Calculated properties

crystal & theory & remark & migration barrier of the Rh vacancy (along [1-10]) [eV] & migration barrier of the Rh vacancy (along [11-4]) [eV] & migration barrier of the Rh self-interstitial (along [1-10]) [eV] & migration barrier of the Rh self-interstitial (along [11-4]) [eV] \\
\hline
Rh grain-boundary self-diffusion along the Σ9(221)[1-10] symmetric tilt boundary of fcc Rh & DFT-PBEsol & the same calculation in r2SCAN missed its lab check & 0.74 & 0.74 & 0.98 & 1.22 \\